Calculated properties

BiRhTiO6 (P312, #149) was studied in r2SCAN meta-GGA, where its r.m.s. amplitude of thermal vibration of Bi along the c-axis at T = 298 K equals 0.066 angstrom, its √⟨u_⊥c²⟩ of Bi at 298 K equals 0.071 angstrom, its r.m.s. amplitude of thermal vibration of Rh along the c-axis at T = 298 K equals 0.066 angstrom, its √⟨u_⊥c²⟩ of Rh at 298 K equals 0.057 angstrom, its r.m.s. amplitude of thermal vibration of Ti along the c-axis at T = 298 K equals 0.083 angstrom and its √⟨u_⊥c²⟩ of Ti at 298 K equals 0.080 angstrom.

BaGd2S4 (Pnma, #62) was studied in r2SCAN+rVV10, where its rms vibrational amplitude of Ba in the a direction at 298 K equals 0.096 angstrom, its root-mean-square displacement of barium atoms along b at 298 K equals 0.087 angstrom, its r.m.s. amplitude of thermal vibration of Ba along the c-axis at T = 298 K equals 0.097 angstrom, its rms vibrational amplitude of Gd in the a direction at 298 K equals 0.092 angstrom, its root-mean-square displacement of gadolinium atoms along b at 298 K equals 0.080 angstrom and its r.m.s. amplitude of thermal vibration of Gd along the c-axis at T = 298 K equals 0.086 angstrom.

Mg2MnAsO6 (P1, #1) was studied in r2SCAN+U, where its rms vibrational amplitude of As in the a direction at 298 K equals 0.052 angstrom, its root-mean-square displacement of arsenic atoms along b at 298 K equals 0.051 angstrom, its r.m.s. amplitude of thermal vibration of As along the c-axis at T = 298 K equals 0.054 angstrom, its rms vibrational amplitude of O in the a direction at 298 K equals 0.066 angstrom, its root-mean-square displacement of oxygen atoms along b at 298 K equals 0.066 angstrom and its r.m.s. amplitude of thermal vibration of O along the c-axis at T = 298 K equals 0.069 angstrom.

Within r2SCAN+U, orthorhombic YVO3 is found to have an rms vibrational amplitude of O in the a direction at 298 K of 0.071 angstrom, a root-mean-square displacement of oxygen atoms along b at 298 K of 0.074 angstrom and a r.m.s. amplitude of thermal vibration of O along the c-axis at T = 298 K of 0.072 angstrom.

FeB4O7 (P21/m, #11) was studied in r2SCAN+U, where its rms vibrational amplitude of O in the a direction at 298 K equals 0.062 angstrom, its root-mean-square displacement of oxygen atoms along b at 298 K equals 0.060 angstrom and its r.m.s. amplitude of thermal vibration of O along the c-axis at T = 298 K equals 0.062 angstrom.

Ni3Mo2O8(TeO3) (C2/m, #12) was studied in r2SCAN+U, where its rms vibrational amplitude of Ni in the a direction at 298 K equals 0.072 angstrom, its root-mean-square displacement of nickel atoms along b at 298 K equals 0.069 angstrom, its r.m.s. amplitude of thermal vibration of Ni along the c-axis at T = 298 K equals 0.075 angstrom, its rms vibrational amplitude of Mo in the a direction at 298 K equals 0.065 angstrom, its root-mean-square displacement of molybdenum atoms along b at 298 K equals 0.063 angstrom and its r.m.s. amplitude of thermal vibration of Mo along the c-axis at T = 298 K equals 0.064 angstrom.

CuInHfS4 (Imma, #74) was studied in r2SCAN meta-GGA, where its rms vibrational amplitude of Cu in the a direction at 298 K equals 0.112 angstrom, its root-mean-square displacement of copper atoms along b at 298 K equals 0.118 angstrom, its r.m.s. amplitude of thermal vibration of Cu along the c-axis at T = 298 K equals 0.113 angstrom, its rms vibrational amplitude of In in the a direction at 298 K equals 0.102 angstrom, its root-mean-square displacement of indium atoms along b at 298 K equals 0.090 angstrom and its r.m.s. amplitude of thermal vibration of In along the c-axis at T = 298 K equals 0.120 angstrom.

Li2Ni3AsO8 (R-3, #148) was studied in r2SCAN+U, where its r.m.s. amplitude of thermal vibration of O along the c-axis at T = 298 K equals 0.068 angstrom and its √⟨u_⊥c²⟩ of O at 298 K equals 0.069 angstrom.

Cs3Cu2Br5 (Pnma) was studied in r2SCAN+rVV10, where its rms vibrational amplitude of Br in the a direction at 298 K equals 0.185 angstrom, its root-mean-square displacement of bromine atoms along b at 298 K equals 0.184 angstrom and its r.m.s. amplitude of thermal vibration of Br along the c-axis at T = 298 K equals 0.180 angstrom.

Within r2SCAN meta-GGA, TiNiGe (Pnma) is found to have an rms vibrational amplitude of Ge in the a direction at 298 K of 0.065 angstrom, a root-mean-square displacement of germanium atoms along b at 298 K of 0.062 angstrom and a r.m.s. amplitude of thermal vibration of Ge along the c-axis at T = 298 K of 0.068 angstrom.

Within r2SCAN meta-GGA, Ba2NdRuO6 (C2/m, #12) is found to have an rms vibrational amplitude of Ru in the a direction at 298 K of 0.057 angstrom, a root-mean-square displacement of ruthenium atoms along b at 298 K of 0.055 angstrom, a r.m.s. amplitude of thermal vibration of Ru along the c-axis at T = 298 K of 0.055 angstrom, an rms vibrational amplitude of O in the a direction at 298 K of 0.107 angstrom, a root-mean-square displacement of oxygen atoms along b at 298 K of 0.112 angstrom and a r.m.s. amplitude of thermal vibration of O along the c-axis at T = 298 K of 0.105 angstrom.

Ba4Ir3NbO12 (R-3m, #166) was studied in r2SCAN meta-GGA, where its r.m.s. amplitude of thermal vibration of Ba along the c-axis at T = 298 K equals 0.091 angstrom, its √⟨u_⊥c²⟩ of Ba at 298 K equals 0.080 angstrom, its r.m.s. amplitude of thermal vibration of Ir along the c-axis at T = 298 K equals 0.052 angstrom, its √⟨u_⊥c²⟩ of Ir at 298 K equals 0.055 angstrom, its r.m.s. amplitude of thermal vibration of Nb along the c-axis at T = 298 K equals 0.055 angstrom and its √⟨u_⊥c²⟩ of Nb at 298 K equals 0.056 angstrom.

monoclinic bismuth scandate was studied in r2SCAN meta-GGA, where its rms vibrational amplitude of Bi in the a direction at 298 K equals 0.086 angstrom, its root-mean-square displacement of bismuth atoms along b at 298 K equals 0.078 angstrom, its r.m.s. amplitude of thermal vibration of Bi along the c-axis at T = 298 K equals 0.083 angstrom, its rms vibrational amplitude of Sc in the a direction at 298 K equals 0.071 angstrom, its root-mean-square displacement of scandium atoms along b at 298 K equals 0.072 angstrom and its r.m.s. amplitude of thermal vibration of Sc along the c-axis at T = 298 K equals 0.068 angstrom.

Within r2SCAN+U, Sr6YCr(BO3)6 (R-3, #148) is found to have a r.m.s. amplitude of thermal vibration of Sr along the c-axis at T = 298 K of 0.082 angstrom, a √⟨u_⊥c²⟩ of Sr at 298 K of 0.084 angstrom, a r.m.s. amplitude of thermal vibration of Y along the c-axis at T = 298 K of 0.068 angstrom, a √⟨u_⊥c²⟩ of Y at 298 K of 0.075 angstrom, a r.m.s. amplitude of thermal vibration of Cr along the c-axis at T = 298 K of 0.059 angstrom and a √⟨u_⊥c²⟩ of Cr at 298 K of 0.067 angstrom.

CsCdP3O9 (Pnma, #62) was studied in r2SCAN meta-GGA, where its rms vibrational amplitude of Cs in the a direction at 298 K equals 0.150 angstrom, its root-mean-square displacement of cesium atoms along b at 298 K equals 0.153 angstrom, its r.m.s. amplitude of thermal vibration of Cs along the c-axis at T = 298 K equals 0.116 angstrom, its rms vibrational amplitude of Cd in the a direction at 298 K equals 0.102 angstrom, its root-mean-square displacement of cadmium atoms along b at 298 K equals 0.093 angstrom and its r.m.s. amplitude of thermal vibration of Cd along the c-axis at T = 298 K equals 0.091 angstrom.

Within r2SCAN+rVV10, Cs2YbCl4 (I4/mmm, #139) is found to have a r.m.s. amplitude of thermal vibration of Cs along the c-axis at T = 298 K of 0.144 angstrom, a √⟨u_⊥c²⟩ of Cs at 298 K of 0.185 angstrom, a r.m.s. amplitude of thermal vibration of Yb along the c-axis at T = 298 K of 0.137 angstrom, a √⟨u_⊥c²⟩ of Yb at 298 K of 0.108 angstrom, a r.m.s. amplitude of thermal vibration of Cl along the c-axis at T = 298 K of 0.171 angstrom and a √⟨u_⊥c²⟩ of Cl at 298 K of 0.186 angstrom.